* Ru3Ir in Pmm2: r2SCAN partial DOS of Ru 4d states at EF per eV and Ru atom 0.79, partial DOS of Ir 5d states at EF per eV and Ir atom 0.57
* Mn3Pd12Sb in P4/mmm: r2SCAN partial DOS of Mn 3d states at EF per eV and Mn atom 0.17, partial DOS of Pd 4d states at EF per eV and Pd atom 0.61, partial DOS of Sb 5s states at EF per eV and Sb atom 0.050, partial DOS of Sb 5p states at EF per eV and Sb atom 0.24
* C8H17NO2 in P2_1: r2SCAN+rVV10 minimum H–N interatomic distance 1.04 angstrom, minimum C–H interatomic distance 1.09 angstrom, minimum C–O interatomic distance 1.25 angstrom
* CsRb2Sb2Br9 in P-3m1: r2SCAN+rVV10 5p-projected electron count per Cs site in the occupied bands 6.0, barycentre of the filled part of the Cs 5p band referenced to the valence band edge Ev -7.92 eV, 4p-projected electron count per Rb site in the occupied bands 6.0, barycentre of the filled part of the Rb 4p band referenced to the valence band edge Ev -10.77 eV, 5s-projected electron count per Sb site in the occupied bands 1.9, barycentre of the filled part of the Sb 5s band referenced to the valence band edge Ev -8.04 eV
* ScMnFeSi2 in I-4m2: r2SCAN g(EF) 0.41 per eV per atom
* La4Co3Ga16 in P4/mmm: r2SCAN minimum Co–Ga interatomic distance 2.45 angstrom, nearest-neighbour spacing d(Ga–Ga) 2.51 angstrom, minimum La–Ga interatomic distance 3.08 angstrom
* ordered Ba0.5Sr0.5AlSi in P-3m1: r2SCAN ε2^inter(3 eV) 13, ε2^inter(5 eV) 7.4
* Cu4Au3Al4 in I4/mmm: r2SCAN bare intraband plasma frequency ħω_p 6.69 eV, smallest principal Drude plasma energy ħω_p 4.40 eV, lowest plasmon excitation energy 15.73 eV, plasmonic figure of merit −ε′/ε″ at 633 nm 0.70, total solar absorptance of an opaque surface 31 %, light transmittance τv of a 10 nm layer 27 %
* Ag6InCl12 in R-3: r2SCAN+rVV10 occupied Cl 3p band center relative to the Fermi level -2.82 eV
* SrLaPt2Zn2 in P-3m1: r2SCAN mean atoms-in-molecules (AIM) basin volume for Sr 19.5 Å^3, mean atoms-in-molecules (AIM) basin volume for La 21.1 Å^3, mean atoms-in-molecules (AIM) basin volume for Pt 30.6 Å^3, mean atoms-in-molecules (AIM) basin volume for Zn 18.2 Å^3
* Ti4GeSb2 in I4/mcm: r2SCAN (remark: metallic, and in good metals electrons carry most of the heat) bulk-to-shear modulus ratio 1.61, speed of longitudinal sound waves 5.11 km s⁻¹, vt 2.98 km s⁻¹, mean sound velocity vm 3.31 km s⁻¹, Debye characteristic temperature 369 K, κL,min 0.86 W/m-K
* Cs2NaVO4 in P2_1/m: r2SCAN shifted to the HSE06 gap nb(589 nm) 1.80, refractive index at 589 nm in a direction 8° from the a axis 1.81, refractive index at 589 nm for light polarized nearly perpendicular to the ab plane 1.82
* Lu6Si4O17 in P2/c: r2SCAN splitting of the top two valence bands 0.19 eV
* Zr3Ru3Ge2B in P-62m: r2SCAN minimum Ru–B interatomic distance 2.34 angstrom, minimum Zr–B interatomic distance 2.62 angstrom, minimum Ru–Ge interatomic distance 2.67 angstrom
* Gd3Co11B4 in P6/mmm: r2SCAN 2p-projected electron count per B site in the occupied bands 2.7, occupied B 2p band center relative to the Fermi level -3.99 eV
* Zr4Ni2In5 in P2/m: r2SCAN reflectivity at 450 nm 50 %, reflectivity at 550 nm 52 %, reflectivity at 633 nm 53 %, reflectivity at 650 nm 54 %
* KBiS2 in R-3m: r2SCAN+rVV10 average QTAIM charge of K 0.80 e, average QTAIM charge of Bi 1.38 e, average QTAIM charge of S -1.09 e
* Sc6SnAs2Se3 in C2/m: r2SCAN ε2^inter(3 eV) 8.7, ε2^inter(5 eV) 8.7
* CaEuTe2 in R-3m: r2SCAN+rVV10 ρλ figure of merit along the worst transport axis 669 ×10⁻¹⁶ Ω m², degree of transport spin polarisation 100 %
* Zr4CuZn in P4/mcc: r2SCAN volume per atom 19.5 Å3/atom
* Tl3CrSe3 in P2_1/m: r2SCAN+rVV10 shifted to the HSE06 gap long-wavelength refractive index 3.53, clamped-ion dielectric permittivity ε(∞) 12.4, n at 589 nm 4.18, Δn (long-wavelength limit) 0.114, refractive-index anisotropy at 589 nm 0.357, lowest photon energy with direct absorption coefficient α_dir ≥ 1 μm⁻¹ 1.26 eV
* GdYO3 in Pnma: r2SCAN average gadolinium spin moment with its induced spin polarisation included 7 Bohr magnetons
* Hg3SbBr3 in Pm: r2SCAN+rVV10 shifted to the HSE06 gap nb(589 nm) 2.54, refractive index at 589 nm in a direction 47° from the a axis 2.92, refractive index at 589 nm at 34° to the c axis 3.08
* ordered PtSb0.5As0.5 in P3m1: r2SCAN DOS at the Fermi level (SOC included) 0.39 per eV per atom
* DyCuGe in P6_3mc: r2SCAN hyperbolic spectral bandwidth Δ(ħω) 0.07 eV, average imaginary part of the interband relative permittivity (800–2500 nm) 18
* Cu7Al3 in C2/m: r2SCAN elastic stiffness C46 12.0 GPa
* C20H10CoN12 in P-1: r2SCAN+rVV10 magnetic moment 0.00 μB/atom
* MgCu5 in C2/m: r2SCAN 3d-projected electron count per Cu site in the occupied bands 9.8, occupied Cu 3d band center relative to the Fermi level -3.12 eV
* B2 TmIr: r2SCAN Drude plasma energy ħΩ_p 4.25 eV, root mean square (RMS) electron velocity on the Fermi surface 5.91 ×10⁵ m/s, ρ·λ 18.1 ×10⁻¹⁶ Ω m², degree of transport spin polarisation 6 %
* SrAuAl2 in Cmcm: r2SCAN ε2^inter(0.5 eV) 54, ε2^inter(0.75 eV) 29, ε2^inter(1 eV) 22, ε2^inter(1.25 eV) 21, ε2^inter(1.5 eV) 18, ε2^inter(2 eV) 13
* RbVOCl4 in C2: r2SCAN+rVV10 volume per atom 24.0 Å3/atom
* Mn11Si5 in Pm-3m: r2SCAN + SOC total spin magnetisation (μ₀M_spin) 0.07 T